Computed values

The (110) surface of cubic MgFeIr2 [No. 225] (thickness t = 8.5 Å) was studied in DFT (LDA), where its magnetic moment per atom equals 0.82 μ_B/atom. Within DFT (PBEsol), orthorhombic RhNi3 [No. 59] is found to have a magnetic moment per atom of 0.74 μ_B/atom. Within HSE12s, the (11-20) surface of rhombohedral La2CoNiO6 [No. 148] (thickness t = 8.1 Å) is found to have a magnetic moment per atom of 0.43 μ_B/atom. Within DFT (r2SCAN), the (110) surface of tetragonal Zr3Fe2Ir [No. 123] (thickness t = 9.0 Å) is found to have a magnetic moment per atom of 0.36 μ_B/atom. Within hybrid DFT (HSE06), the (11-20) surface of hexagonal Mn3N [No. 187] (thickness t = 5.1 Å) (remark: doubtful: the result may owe much to the strain of another method's geometry) is found to have a magnetic moment per atom of 3.03 μ_B/atom. Within TM, Ta10CoIr [C2/m] is found to have a magnetic moment per atom of 0.06 μ_B/atom. The (10-10) surface of hexagonal MnCuGa [No. 189] (thickness t = 20.1 Å) was studied in hybrid DFT (HSE06), where its magnetic moment per atom equals 1.39 μ_B/atom. The (001) surface of orthorhombic CoNi [No. 62] (thickness t = 9.9 Å) was studied in HSE03, where its magnetic moment per atom equals 1.41 μ_B/atom. The (110) surface of tetragonal CoPt2Pd [No. 123] (thickness t = 3.8 Å) was studied in DFT (r2SCAN), where its magnetic moment per atom equals 0.82 μ_B/atom. Within HISS, the (100) surface of tetragonal Fe4CoPt3 [No. 139] (thickness t = 9.4 Å) (remark: doubtful: the cells may be in different spin or electronic states, so their differences needn't come from the stated change) is found to have a magnetic moment per atom of 2.06 μ_B/atom. The (110) surface of Fe2Co3Pt5 [P4/mmm] (5.7 Å film) was studied in hybrid DFT (HSE06) (remark: doubtful: the cells may be in different spin or electronic states, so their differences needn't come from the stated change), where its magnetic moment per atom equals 1.57 μ_B/atom. The (101) surface of GdZnSn2 [P4/nmm] (11.9 Å film) was studied in DFT (r2SCAN), where its magnetic moment per atom equals 1.81 μ_B/atom. tetragonal Hf3TaFe4 [No. 123] was studied in DFT (PBEsol), where its magnetic moment per atom equals 0.12 μ_B/atom. The (10-10) surface of LiTl2TiCl6 [R-3] (4.0 Å film) was studied in hybrid DFT (HSE06), where its magnetic moment per atom equals 0.10 μ_B/atom. The (100) surface of tetragonal VFePtPd [No. 119] (thickness t = 7.5 Å) was studied in DFT (r2SCAN) (remark: doubtful), where its magnetic moment per atom equals 0.90 μ_B/atom. CoNi4 [C2/m] was studied in DFT (r2SCAN), where its magnetic moment per atom equals 0.93 μ_B/atom. Within DFT (PBEsol), the (11-20) surface of rhombohedral CoNi2Cu5 [No. 160] (thickness t = 6.2 Å) is found to have a magnetic moment per atom of 0.36 μ_B/atom. Within vdW-DF2, Co3GaAl2Zn [C2/m] is found to have a magnetic moment per atom of 0.06 μ_B/atom. Co4Pd3Mn2 [C2/m] was studied in DFT (PBEsol), where its magnetic moment per atom equals 1.63 μ_B/atom. rhombohedral NiCu [No. 166] was studied in r2SCAN+rVV10, where its magnetic moment per atom equals 0.31 μ_B/atom. Within HSE12, the (110) surface of tetragonal MnNi2Al3 [No. 123] (thickness t = 5.9 Å) is found to have a magnetic moment per atom of 0.63 μ_B/atom. Within DFT (PBEsol), VWO5 [P1] is found to have a magnetic moment per atom of 0.12 μ_B/atom. The (010) surface of orthorhombic Mn2PAs [No. 31] (thickness t = 10.6 Å) was studied in hybrid DFT (HSE06), where its magnetic moment per atom equals 1.49 μ_B/atom. Within DFT (PBEsol), the (101) surface of tetragonal CoCu8 [No. 139] (thickness t = 9.7 Å) is found to have a magnetic moment per atom of 0.14 μ_B/atom. trigonal Mg2MnPd3 [No. 164] was studied in DFT (r2SCAN) (remark: not the ground state), where its magnetic moment per atom equals 0.76 μ_B/atom. The (0001) surface of hexagonal CeHg3 [No. 194] (thickness t = 7.4 Å) was studied in DFT (PBEsol), where its magnetic moment per atom equals 0.28 μ_B/atom. A (10-10)-oriented film of FeCo4Pt (about 10 Å thick, with manganese in place of the outermost cobalt) was studied in hybrid DFT (HSE06), where its magnetic moment per atom equals 2.34 μ_B/atom. A sheet of VPdTe4 [Cm] (2 layers) was studied in MS0, where its magnetic moment per atom equals 0.19 μ_B/atom. The (110) surface of tetragonal Ni8P [No. 139] (thickness t = 10.3 Å) was studied in DFT (r2SCAN), where its magnetic moment per atom equals 0.45 μ_B/atom. Within MS-PBEl, a (100)-oriented film of FePtNi (with a thickness of about 8 Å, orientation given in the ordered crystal's own axes) is found to have a magnetic moment per atom of 1.41 μ_B/atom. The (100) surface of tetragonal ScFe4P2 [No. 136] (thickness t = 10.2 Å) was studied in DFT (PBEsol), where its magnetic moment per atom equals 0.54 μ_B/atom. The (110) surface of tetragonal Ti5NiGa4 [No. 123] (thickness t = 3.9 Å) was studied in DFT (r2SCAN), where its magnetic moment per atom equals 0.53 μ_B/atom.